formula  symmetry  method  result
Ba$_3$Rh$_4$Zn$_4$  I$\bar{4}$3m  DFT-r2SCAN  elastic constant (C11) 106 GPa; elastic constant (C12) 55.0 GPa; elastic constant (C44) 36.9 GPa
La$_3$Al$_2$O$_7$  I4/mmm  DFT-r2SCAN  elastic constant (C11) 312 GPa; elastic constant (C12) 125 GPa; elastic constant (C13) 127 GPa; elastic constant (C33) 318 GPa; elastic constant (C44) 106 GPa; elastic constant (C66) 144 GPa
MoMn$_3$B$_4$  Pm  DFT-r2SCAN  elastic constant (C46) -13.4 GPa
Y4Cu6MnS10  P-1  DFT-r2SCAN  elastic constant (C11) 127 GPa; elastic constant (C12) 65.0 GPa; elastic constant (C13) 63.8 GPa; elastic constant (C22) 166 GPa; elastic constant (C23) 63.6 GPa; elastic constant (C33) 133 GPa
Ti$_6$RhGa  Amm2  DFT-r2SCAN  elastic constant (C11) 189 GPa; elastic constant (C12) 126 GPa; elastic constant (C13) 94.9 GPa; elastic constant (C22) 172 GPa; elastic constant (C23) 94.5 GPa; elastic constant (C33) 178 GPa
Ta4CN  C2/m  DFT-r2SCAN  elastic constant (C46) 15.2 GPa
Hf$_2$Rh$_3$Pd$_3$  Pmmm  DFT-r2SCAN  elastic constant (C11) 309 GPa; elastic constant (C12) 162 GPa; elastic constant (C13) 173 GPa; elastic constant (C22) 307 GPa; elastic constant (C23) 163 GPa; elastic constant (C33) 304 GPa
Sr$_3$Ge$_2$B$_6$O$_{16}$  P$\bar{1}$  DFT-r2SCAN  elastic constant (C11) 181 GPa; elastic constant (C12) 53.3 GPa; elastic constant (C13) 57.9 GPa; elastic constant (C22) 139 GPa; elastic constant (C23) 50.2 GPa; elastic constant (C33) 203 GPa
Ti$_4$InGaC$_2$  P$\bar{6}$m2  DFT-r2SCAN  elastic constant (C11) 317 GPa; elastic constant (C12) 71.3 GPa; elastic constant (C13) 62.1 GPa; elastic constant (C33) 276 GPa; elastic constant (C44) 102 GPa
MgMnV$_2$O$_6$  Cm  r²SCAN+U  elastic constant (C46) 2.6 GPa
Y$_2$ScSb$_3$  C2/m  r²SCAN+rVV10  elastic constant (C44) 55.7 GPa; elastic constant (C55) 55.5 GPa; elastic constant (C66) 41.5 GPa; elastic constant (C15) -19.9 GPa; elastic constant (C25) 19.8 GPa; elastic constant (C35) -0.1 GPa
Ba$_2$Mg$_7$F$_{18}$  P$\bar{1}$  DFT-r2SCAN  elastic constant (C44) 46.3 GPa; elastic constant (C55) 42.8 GPa; elastic constant (C66) 45.5 GPa; elastic constant (C14) 2.0 GPa; elastic constant (C15) -10.9 GPa; elastic constant (C16) 0.4 GPa
BaSrMgS$_3$  Pnma  r²SCAN+rVV10  elastic constant (C44) 25.6 GPa; elastic constant (C55) 30.9 GPa; elastic constant (C66) 28.4 GPa
LaFeCuAl$_5$  Imm2  DFT-r2SCAN  elastic constant (C11) 179 GPa; elastic constant (C12) 58.0 GPa; elastic constant (C13) 34.8 GPa; elastic constant (C22) 183 GPa; elastic constant (C23) 57.3 GPa; elastic constant (C33) 165 GPa
Sc$_2$RhB$_6$  Pbam  DFT-r2SCAN  elastic constant (C44) 155 GPa; elastic constant (C55) 155 GPa; elastic constant (C66) 222 GPa
CaLaAuZn  F-43m  DFT-r2SCAN  elastic constant (C11) 84.4 GPa; elastic constant (C12) 42.2 GPa; elastic constant (C44) 24.4 GPa
Sr2Ru2GeN  Immm  DFT-r2SCAN  elastic constant (C44) 16.4 GPa; elastic constant (C55) 19.0 GPa; elastic constant (C66) 53.9 GPa
SrCrSn(PO$_4$)$_3$  R$\bar{3}$  r²SCAN+U  elastic constant (C11) 104 GPa; elastic constant (C12) -0.7 GPa; elastic constant (C13) 52.6 GPa; elastic constant (C33) 200 GPa; elastic constant (C44) 70.3 GPa; elastic constant (C14) -8.6 GPa
Ni$_2$Mn$_3$W(PO$_4$)$_6$  P1  r²SCAN+U  elastic constant (C45) -3.9 GPa; elastic constant (C46) 4.3 GPa; elastic constant (C56) 6.0 GPa
Hf3Zr3In2  Pmmm  DFT-r2SCAN  elastic constant (C11) 157 GPa; elastic constant (C12) 76.6 GPa; elastic constant (C13) 80.6 GPa; elastic constant (C22) 157 GPa; elastic constant (C23) 78.7 GPa; elastic constant (C33) 156 GPa
barium aluminosilicate  P$\bar{3}$  DFT-r2SCAN  elastic constant (C11) 174 GPa; elastic constant (C12) 68.4 GPa; elastic constant (C13) 54.3 GPa; elastic constant (C33) 117 GPa; elastic constant (C44) 26.7 GPa; elastic constant (C14) 1.1 GPa
tellurohauchecornite (BiNi$_9$TeS$_8$)  -  DFT-r2SCAN  elastic constant (C11) 184 GPa; elastic constant (C12) 66.5 GPa; elastic constant (C13) 57.1 GPa; elastic constant (C33) 137 GPa; elastic constant (C44) 51.7 GPa; elastic constant (C66) 42.1 GPa
KAg$_2$SbS$_3$  P$\bar{1}$  DFT-r2SCAN  elastic constant (C11) 49.2 GPa; elastic constant (C12) 20.4 GPa; elastic constant (C13) 21.2 GPa; elastic constant (C22) 41.6 GPa; elastic constant (C23) 20.7 GPa; elastic constant (C33) 39.3 GPa
Sc2Co  I4/mcm  DFT-r2SCAN  elastic constant (C11) 111 GPa; elastic constant (C12) 67.8 GPa; elastic constant (C13) 40.0 GPa; elastic constant (C33) 155 GPa; elastic constant (C44) 1.8 GPa; elastic constant (C66) 21.2 GPa